First-principles data

| Compound | Symmetry | Case | Theory | Remark | Fermi contact term for ⁶⁹Ga [MHz] | Anisotropic part (A∥ − a_iso)/2 of the ⁶⁹Ga hyperfine interaction [MHz] |
|---|---|---|---|---|---|---|
| GaN | - | nearest-neighbor H_i–N_i pair, charge +1, spin 1/2, about C1 symmetry, nucleus: Ga with 4 N at 1.89 to 1.97 Å, 2.74 Å from the atom with the most spin | r2SCAN on HSE06 geometries | the isotropic part lacks core polarization; in a test radical the isotropic part was over 25% off the all-electron value | 86.5 | 16.0 |
| InGaZnO4 | P2/m | nearest-neighbor Ga_Zn–Zn_Ga pair, Ga and Zn ordered in rows, charge +1, spin 1/2, about C1 symmetry, nucleus: Ga with 4 O at 1.86 to 1.90 Å, part of the defect, 4.17 Å from the atom with the most spin | hybrid DFT (HSE06) | the isotropic part lacks core polarization | -2.55 | 0.21 |
| β-Ga2O3 | - | nearest-neighbor Ge_Ga–v_Ga pair, charge 0, spin 1, on the Ga site with 4 O at a mean 1.84 Å and the Ga site with 4 O at a mean 1.84 Å, about C2h symmetry, nucleus: Ga with 6 O at 1.92 to 2.08 Å, 1.98 Å from the atom with the most spin, mean of 4 alike | PBEsol on HSE06 geometries | the isotropic part lacks core polarization | -47.5 | -0.16 |